Calculated properties

According to LAK on r²SCAN geometries, a Zn atom (bonded to 5 O; 3.38 Å from the defect) at an O vacancy with one H 2.3 Å away (charge -1; as H on metal; the missing O was bonded to 1 Ga and 3 Zn; the metals nearest to the vacant site are Zn at 1.3 Å, Ga at 1.5 Å, Zn at 2.0 Å, Zn at 2.4 Å and Zn at 3.5 Å) in a-Ga-Zn-O (cation ratio Ga:Zn = 1:5) (remark: such values missed their lab check; a learned potential made the glass; metals trap two of the electrons, and in HSE06 such forms are almost never as stable as charge +1) has a zinc-67 quadrupolar coupling C_Q of -15.3 MHz.
According to HSE06 on r²SCAN geometries, a Zn atom (bonded to 4 O; 2.70 Å from the defect) at interstitial H (charge +1; as a hydroxyl; nearest metals Zn at 2.2 Å, Zn at 2.5 Å, Ga at 2.7 Å, Zn at 2.7 Å and Ga at 2.8 Å) in amorphous Ga-Zn oxide (Ga:Zn = 1:1) (remark: such values missed their lab check; a learned potential made the glass; includes a lasting rearrangement of the glass) has a zinc-67 quadrupolar coupling C_Q of -17.0 MHz.
At the LAK on r²SCAN geometries level, a Zn atom (bonded to 4 O; 2.71 Å from the defect) at an O vacancy holding two H (charge 0; as two H on metals; the missing O was bonded to 3 Ga; nearest metals Ga at 1.7 Å, Ga at 1.9 Å, Ga at 2.1 Å, Zn at 2.9 Å and Ga at 3.0 Å) in a-Ga-Zn-O (cation ratio Ga:Zn = 5:1) (remark: such values missed their lab check; a learned potential made the glass) shows a zinc-67 quadrupolar coupling C_Q of -14.6 MHz.
According to r2SCAN meta-GGA, a Zn atom (bonded to 4 O; 3.92 Å from the defect) (the higher in coupling of 2 such) at an O vacancy holding one H (charge +1; as H on metal; the missing O was bonded to 1 Ga and 3 Zn; nearest metals Zn at 1.9 Å, Zn at 1.9 Å, Ga at 2.4 Å, Zn at 3.0 Å and Ga at 3.4 Å) in amorphous In-Ga-Zn oxide (In:Ga:Zn = 1:3:2) (remark: such values missed their lab check; a learned potential made the glass) has a zinc-67 quadrupolar coupling C_Q of -12.6 MHz and an EFG asymmetry parameter η of 0.59.
According to r2SCAN meta-GGA, a Zn atom (bonded to 4 O; 3.18 Å from the defect) at an O vacancy (charge 0; the missing O was bonded to 2 Ga and 1 Zn; nearest metals Zn at 1.5 Å, Ga at 1.9 Å, Ga at 2.4 Å, Zn at 3.2 Å and Zn at 3.4 Å) in a-Ga-Zn-O (cation ratio Ga:Zn = 1:2) (remark: such values missed their lab check; a learned potential made the glass) has a zinc-67 quadrupolar coupling C_Q of 34.5 MHz and an EFG asymmetry parameter η of 0.16.
At the r2SCAN meta-GGA level, a Zn atom (bonded to 3 O; to 4 O without the defect; 1.80 Å from the defect) at an O vacancy (charge 0; the missing O was bonded to 1 In, 2 Ga and 1 Zn; nearest metals Ga at 1.5 Å, Zn at 1.8 Å, In at 2.3 Å, Ga at 2.8 Å and Zn at 3.1 Å) in non-crystalline In–Ga–Zn oxide with [In]:[Ga]:[Zn] = 1:4:1 (remark: such values missed their lab check; a learned potential made the glass) shows a zinc-67 quadrupolar coupling C_Q of -11.5 MHz and an EFG asymmetry parameter η of 0.16.
According to LAK on r²SCAN geometries, a Zn atom (bonded to 4 O; 3.50 Å from the defect) at an O vacancy (charge 0; the missing O was bonded to 3 In; nearest metals In at 1.5 Å, In at 2.2 Å, In at 2.6 Å, In at 3.5 Å and Zn at 3.5 Å) in non-crystalline In–Ga–Zn oxide with [In]:[Ga]:[Zn] = 5:1:6 (remark: such values missed their lab check; a learned potential made the glass; includes a lasting rearrangement of the glass) has a zinc-67 quadrupolar coupling C_Q of 16.2 MHz.
At the r2SCAN meta-GGA level, a Zn atom (bonded to 5 O; 2.68 Å from the defect) at an O vacancy (charge +2; the missing O was bonded to 4 Zn; nearest metals Zn at 1.9 Å, Zn at 2.2 Å, Zn at 2.4 Å, Zn at 2.7 Å and Zn at 2.9 Å) in amorphous In-Ga-Zn oxide (In:Ga:Zn = 1:1:2) (remark: such values missed their lab check; a learned potential made the glass) shows a zinc-67 quadrupolar coupling C_Q of 14.7 MHz and an EFG asymmetry parameter η of 0.80.